the study of doping limits (r2SCAN+rVV10, against HSE06's band edges) gives K2SnSb2Se6 (space group P-3) an n-type pinning energy below the CBM of -0.018 eV.

the study of doping limits (r2SCAN, against HSE06's band edges) gives SrCaMgSi2O7 (space group P21) an n-type pinning energy below the CBM of 0.50 eV and a p-type Fermi-level pinning energy above the valence-band maximum of 1.91 eV.

the study of doping limits (r2SCAN, against HSE06's band edges) gives Sm3SiS6Cl (space group P21) an n-type pinning energy below the CBM of 1.05 eV and a p-type Fermi-level pinning energy above the valence-band maximum of 0.96 eV.

the study of doping limits (r2SCAN+rVV10, against HSE06's band edges) gives Tl2Cu2SnTe4 (space group Fmm2) an n-type pinning energy below the CBM of 0.18 eV and a p-type Fermi-level pinning energy above the valence-band maximum of 0.31 eV.

the study of doping limits (r2SCAN, against HSE06's band edges) predicts that Lu2ZrO5 (space group Cmcm) has an n-type pinning energy below the CBM of 0.83 eV and a p-type Fermi-level pinning energy above the valence-band maximum of 2.10 eV.

the study of doping limits (r2SCAN, against HSE06's band edges) predicts that NdSiS3 (space group P21/c) has an n-type pinning energy below the CBM of 0.74 eV.

the study of doping limits (r2SCAN+rVV10, against HSE06's band edges) predicts that IrAsTe (space group P213) has an n-type pinning energy below the CBM of 0.05 eV, a p-type Fermi-level pinning energy above the valence-band maximum of 0.22 eV and a lower of the n-type and p-type doping limits of 0.05 eV.

the study of doping limits (r2SCAN, against HSE06's band edges) predicts that RbGe3As3 (space group Pnma) has an n-type pinning energy below the CBM of 0.55 eV, a p-type Fermi-level pinning energy above the valence-band maximum of 0.46 eV and a lower of the n-type and p-type doping limits of 0.46 eV.

the study of doping limits (r2SCAN, against HSE06's band edges) gives ordered Sc0.5Ga0.5N (space group Pna21) an n-type pinning energy below the CBM of 0.45 eV and a p-type Fermi-level pinning energy above the valence-band maximum of 0.97 eV.

the study of doping limits (r2SCAN, against HSE06's band edges) predicts that CaSnGeO5 (space group C2/c) has an n-type pinning energy below the CBM of -0.09 eV and a p-type Fermi-level pinning energy above the valence-band maximum of 1.24 eV.

the study of doping limits (r2SCAN+rVV10, against HSE06's band edges) predicts that Tb7CoI12 (space group R-3) has an n-type pinning energy below the CBM of -0.494 eV and a p-type Fermi-level pinning energy above the valence-band maximum of -1.30 eV.

the study of doping limits (r2SCAN, against HSE06's band edges) gives ZrGe2O6 (space group Pbcn) an n-type pinning energy below the CBM of 0.14 eV.